First-principles data

formula; system; method; remark; ¹¹⁵In C_Q [MHz]; electric field gradient asymmetry parameter
amorphous InGaZnO4 of low density (4.75 g/cm³); "In atom (neighbours O at 2.12, 2.15, 2.17, 2.25 and 2.43 Å; H at 1.91 Å; nearest metal Zn at 3.01 Å; 1.91 Å from the defect) at an O vacancy holding two H (charge 0; as two H on metals; the missing O was bonded to 2 In and 1 Ga; nearest metals Ga at 1.7 Å, In at 2.0 Å, In at 2.4 Å, Ga at 3.3 Å and Zn at 3.8 Å)"; DFT (r2SCAN); "such values missed their lab check, which had only other elements; a learned potential made the glass"; -198; 0.58